Within transition-state theory on RPBE//r2SCAN+rVV10, the etch step (*O)3HfF + HCl(g) → (*O)2HfClF···*OH (HCl adding across the Hf-O back bond; Hf in place of the reacting Si atom) on OH-terminated SiO2(101) (α-cristobalite, single silanols, 4.9 OH nm⁻²) (1.63 nm² cell) (remark: r2SCAN+rVV10 missed its lab check on barriers) is found to have a log10 of the reaction rate per free site in s⁻¹ from the gas phase at 1 Torr and 25 °C of -2.5, a log10 of the reaction rate per free site in s⁻¹ from the gas phase at 1 Torr and 250 °C of -0.4 and a log10 of the reaction rate per free site in s⁻¹ from the gas phase at 1 Torr and 600 °C of 0.8.

Within transition-state theory on rev-vdW-DF2//r2SCAN+rVV10, the etch step (*Si)(*SiH)2SiH + HBr(g) → (*SiH)2SiHBr + *SiH (HBr breaking the Si-Si back bond) on H-terminated Si(110) (one H per surface Si atom) (1.25 nm² cell) (remark: r2SCAN+rVV10 missed its lab check on barriers) is found to have a log10 of the reaction rate per free site in s⁻¹ from the gas phase at 1 Torr and 25 °C of -27.0, a log10 of the reaction rate per free site in s⁻¹ from the gas phase at 1 Torr and 250 °C of -14.1, a log10 of the reaction rate per free site in s⁻¹ from the gas phase at 1 Torr and 600 °C of -7.1, a common logarithm of the rate coefficient in s⁻¹ for crossing the barrier from the adsorbed state at 25 °C of -20.2 and a common logarithm of the rate coefficient in s⁻¹ for crossing the barrier from the adsorbed state at 250 °C of -6.4.

The etch step (*Si)2(*SiH)GeH + HF(g) → (*Si)(*SiH)GeHF + *SiH (HF breaking the Ge-Si back bond) on (100)-(2×1) Si0.5Ge0.5 with one H on each dimer atom (at a site where one Ge atom starts bonded to H at 1.54, Si at 2.40, Si at 2.41, Si at 2.44 Å, 1.22 nm² cell) was studied in transition-state theory on r2SCAN+rVV10 (remark: this method missed its lab check on barriers; a lower path may exist; one random arrangement of the alloy), where its log10 of the reaction rate per free site (s⁻¹) from the gas at 1 Torr and 25 °C equals -22.6, its log10 of the reaction rate per free site (s⁻¹) from the gas at 1 Torr and 250 °C equals -11.5, its log10 of the reaction rate per free site (s⁻¹) from the gas at 1 Torr and 600 °C equals -5.5, its log10 of the unimolecular rate constant in s⁻¹ at 25 °C, adsorbed state to transition state equals -17.1 and its log10 of the unimolecular rate constant in s⁻¹ at 250 °C, adsorbed state to transition state equals -4.6.